Computed values

DFT-r2SCAN run on V_O with added F near the a-SiO2/a-InGaZnO4 interface (model 2), d_int = 0.5 Å (in a-InGaZnO4, from interface #1) (remark: one site in one model; includes a wider rearrangement of the stack; a lower structure may be missing; not checked against measurements) finished: binding energy (positive if bound) relative to interstitial F 5.4 Å into the amorphous SiO2 (Fermi level at the VBM of amorphous InGaZnO4) = 2.65 eV, binding energy (positive if bound) relative to interstitial F 5.4 Å into the amorphous SiO2 (Fermi level at mid-gap of amorphous InGaZnO4) = 3.41 eV, binding energy (positive if bound) relative to interstitial F 5.4 Å into the amorphous SiO2 (Fermi level at the CBM of amorphous InGaZnO4) = 3.82 eV